Calculated properties

Crystal; Symmetry; Case; Method; Remark; Result
CdY2Ag intermetallic; #123; +2.4% biaxial strain in the (001) plane; WC; doubtful; energy relative to the unstrained cell 6.179 meV/atom
WZrSiGe; #25; -; r²SCAN+rVV10; doubtful: it includes the strain energy of another functional's geometry; formation energy -0.1 eV/atom
TaNbV intermetallic; #74; -; PBEsol; -; volume 16 Å³/atom
FrBiBr6; R-3; -; rVV10; -; volume 36 Å³/atom
niobium boride (Nb3B4); #71; -; r²SCAN-L; -; formation energy -0.8 eV/atom
barium tungsten oxide (Ba2WO5); #62; +3% uniaxial strain along [001]; r²SCAN; -; volume 16 Å³/atom
hafnium silicide (Hf3Si2); #127; -2% biaxial strain in the (110) plane; MACE-MPA-0 (machine-learned potential); -; volume 17 Å³/atom
CuGaZn; P4/nmm; on the lattice of CuGaAl; LDA; -; density of states within about 0.2 eV of the Fermi level 0.328 states/eV per atom